DFT results

HfTi$_{2}$Al$_{2}$ intermetallic, (100) film, ~7 Å thick, indexed on the ordered crystal's axes, outermost Al replaced by In; DFT-PBEsol; mean nearest-neighbour (NN) spacing: 2.734 Å; out-of-plane distance between the outermost atoms: 6.164 Å; minimum distance d$_{min}$ from a substitution site to any atom in the rest of the slab: 2.810 Å
scandium nickel aluminum silicide Sc$_{2}$NiAl$_{4}$Si$_{2}$, (001) film, ~9 Å thick, indexed on the ordered crystal's axes, outermost Sc replaced by Hf; DFT-PBEsol; mean nearest-neighbour (NN) spacing: 2.570 Å; out-of-plane distance between the outermost atoms: 6.744 Å; minimum distance d$_{min}$ from a substitution site to any atom in the rest of the slab: 2.786 Å
AgAl intermetallic (space group P4/mmm), (100) slab, 4.3 Å slab; DFT (r2SCAN); mean nearest-neighbour (NN) spacing: 2.785 Å; vertical distance between the film's topmost and bottommost nuclei: 2.783 Å; shortest interatomic distance: 2.771 Å
BeO (space group F-43m), (110) surface, 5.4 Å film; hybrid DFT (HSE06); mean nearest-neighbour (NN) spacing: 1.561 Å; vertical distance between the film's topmost and bottommost nuclei: 3.969 Å; shortest interatomic distance: 1.524 Å
In$_{4}$GaAsSb$_{4}$ (100) (space group I$\bar{4}$m2), 9.0 Å slab; DFT (r2SCAN); mean nearest-neighbour (NN) spacing: 2.723 Å; vertical distance between the film's topmost and bottommost nuclei: 7.848 Å; shortest interatomic distance: 2.617 Å
Ti2Ta5 (space group I4/mmm), (100) surface, 4.9 Å film; DFT (r2SCAN); mean nearest-neighbour (NN) spacing: 2.735 Å; vertical distance between the film's topmost and bottommost nuclei: 3.135 Å; shortest interatomic distance: 2.716 Å
NaCuF3 (space group Pnma), (100) surface, 11.1 Å film; hybrid DFT (HSE06); mean nearest-neighbour (NN) spacing: 1.966 Å; vertical distance between the film's topmost and bottommost nuclei: 10.58 Å; shortest interatomic distance: 1.839 Å
CrRu$_{3}$ intermetallic (space group P$\bar{6}$m2), (11$\bar{2}$0) slab, 4.0 Å slab; DFT (r2SCAN); mean nearest-neighbour (NN) spacing: 2.398 Å; vertical distance between the film's topmost and bottommost nuclei: 2.509 Å; shortest interatomic distance: 2.298 Å
Mg3La4Sc, (110) film, about 11 Å thick, with Y for the outermost La; DFT-PBEsol; mean nearest-neighbour (NN) spacing: 3.198 Å; out-of-plane distance between the outermost atoms: 8.522 Å; minimum distance d$_{min}$ from a substitution site to any atom in the rest of the slab: 3.106 Å
NbPd$_{2}$Al$_{3}$ intermetallic (space group P4/mmm), (101) slab, 14.1 Å slab; DFT (r2SCAN); mean nearest-neighbour (NN) spacing: 2.604 Å; vertical distance between the film's topmost and bottommost nuclei: 13.16 Å; shortest interatomic distance: 2.500 Å
PtPdCu$_{2}$ intermetallic (space group Fm$\bar{3}$m), (110) slab, 6.3 Å slab; DFT (r2SCAN); mean nearest-neighbour (NN) spacing: 2.560 Å; vertical distance between the film's topmost and bottommost nuclei: 4.227 Å; shortest interatomic distance: 2.547 Å
AlSnS2 (space group I4/mcm), (100) surface, 15.6 Å film; DFT (r2SCAN); mean nearest-neighbour (NN) spacing: 2.394 Å; vertical distance between the film's topmost and bottommost nuclei: 13.91 Å; shortest interatomic distance: 2.275 Å